{"compound": "CsAgSiTe₃", "space_group": "C2/m", "method": "r²SCAN+rVV10", "bulk modulus [GPa]": 12}
{"compound": "TaW", "space_group": "Pm3̄m", "method": "DFT (r2SCAN)", "bulk modulus [GPa]": 258}
{"compound": "Pd₅CuHg₃", "space_group": "I4mm", "method": "DFT (r2SCAN)", "bulk modulus [GPa]": 143}
{"compound": "MgIn₄N₅", "space_group": "I4̄", "method": "r²SCAN+rVV10", "bulk modulus [GPa]": 133}
{"compound": "cesium metavanadate (CsVO₃)", "space_group": "Pbcm", "method": "r²SCAN+U", "bulk modulus [GPa]": 25, "experiment": "bulk modulus 62.9 GPa (single crystal, isothermal, linear P-V fit, single-crystal XRD)"}
{"compound": "Pb₂Se₁₁", "space_group": "P2₁", "method": "r²SCAN+rVV10", "bulk modulus [GPa]": 22}
{"compound": "K2Cu2(SeO3)3", "space_group": "C2/m", "method": "r²SCAN+U", "bulk modulus [GPa]": 55}
{"compound": "BiHgO₂Cl", "space_group": "Pnma", "method": "r²SCAN+rVV10", "bulk modulus [GPa]": 40}
{"compound": "Cu₂SeS", "space_group": "P4̄m2", "method": "DFT (r2SCAN)", "bulk modulus [GPa]": 85}
{"compound": "TlCuO", "space_group": "I4₁/acd", "method": "r²SCAN+U", "bulk modulus [GPa]": 35}
{"compound": "Ca₂TiNbO₆", "space_group": "P2₁/c", "method": "r²SCAN+rVV10", "bulk modulus [GPa]": 188}
{"compound": "bismuth titanate (Bi₄Ti₃O₁₂)", "space_group": "I4̄3d", "method": "DFT (r2SCAN)", "bulk modulus [GPa]": 44}
{"compound": "Cu₅Te₄", "space_group": "Amm2", "method": "DFT (r2SCAN)", "bulk modulus [GPa]": 47}
{"compound": "BaSbF₅", "space_group": "Pbcm", "method": "r²SCAN+rVV10", "bulk modulus [GPa]": 32}
{"compound": "Fe2RuTe6", "space_group": "P-31m", "method": "DFT (r2SCAN)", "bulk modulus [GPa]": 101}
{"compound": "LaCu₇O₁₂", "space_group": "Im3̄", "method": "r²SCAN+U", "bulk modulus [GPa]": 198}
{"compound": "CrTiO₃", "space_group": "R3c", "method": "DFT (r2SCAN)", "bulk modulus [GPa]": 224}
{"compound": "VO(OH)", "space_group": "Cmc21", "method": "r²SCAN+rVV10", "bulk modulus [GPa]": 91}
{"compound": "Mg₃VS₄", "space_group": "I4/mmm", "method": "r²SCAN+rVV10", "bulk modulus [GPa]": 86}
{"compound": "YCo₂Si₂", "space_group": "I4/mmm", "method": "DFT (PBEsol)", "bulk modulus [GPa]": 160}
{"compound": "Zr₅Cl₄", "space_group": "P3̄m1", "method": "DFT (r2SCAN)", "bulk modulus [GPa]": 33}
{"compound": "W2Re2CN", "space_group": "P-6m2", "method": "DFT (PBEsol)", "bulk modulus [GPa]": 403}
{"compound": "TbReCo", "space_group": "Cmcm", "method": "DFT (r2SCAN)", "bulk modulus [GPa]": 144}
{"compound": "MgAl₂SnSb₄", "space_group": "I4̄", "method": "r²SCAN+rVV10", "bulk modulus [GPa]": 49}